{"formula": "tetragonal CaMgPdGe2", "sg": "I-4m2, no. 119", "xc": "r2SCAN", "average Bader volume of Ca [Å3]": 14.2, "average Bader volume of Mg [Å3]": 6.0, "average Bader volume of Pd [Å3]": 24.7, "average Bader volume of Ge [Å3]": 26.4}
{"formula": "monoclinic Tl3Bi2TiTe6", "sg": "C2/m, no. 12", "xc": "r²SCAN+rVV10", "average Bader volume of Tl [Å3]": 31.7, "average Bader volume of Bi [Å3]": 26.6, "average Bader volume of Ti [Å3]": 12.7, "average Bader volume of Te [Å3]": 39.2}
{"formula": "orthorhombic TlAgTeO3", "sg": "Iba2, no. 45", "xc": "r²SCAN+rVV10", "average Bader volume of Tl [Å3]": 25.0, "average Bader volume of Ag [Å3]": 18.4, "average Bader volume of Te [Å3]": 19.4, "average Bader volume of O [Å3]": 13.8}
{"formula": "Co2GeO4", "sg": "R-3m", "xc": "r²SCAN+U", "average Bader volume of Co [Å3]": 8.6, "average Bader volume of Ge [Å3]": 7.9, "average Bader volume of O [Å3]": 11.8}
{"formula": "orthorhombic VCr2C2", "sg": "Cmcm, no. 63", "xc": "r2SCAN", "average Bader volume of V [Å3]": 8.2, "average Bader volume of Cr [Å3]": 9.3, "average Bader volume of C [Å3]": 10.6}
{"formula": "hexagonal Sc2Fe3Al", "sg": "P6_3/mmc, no. 194", "xc": "r2SCAN", "average Bader volume of Sc [Å3]": 11.4, "average Bader volume of Fe [Å3]": 18.4, "average Bader volume of Al [Å3]": 13.7}
{"formula": "orthorhombic TlEuPS4", "sg": "Pnma, no. 62", "xc": "r²SCAN+rVV10", "average Bader volume of Tl [Å3]": 29.5, "average Bader volume of Eu [Å3]": 20.0, "average Bader volume of P [Å3]": 9.8, "average Bader volume of S [Å3]": 28.0}
{"formula": "triclinic C24H44N2O4", "sg": "P-1, no. 2", "xc": "r²SCAN+rVV10", "average Bader volume of C [Å3]": 8.2, "average Bader volume of H [Å3]": 6.4, "average Bader volume of O [Å3]": 17.8, "average Bader volume of N [Å3]": 14.0}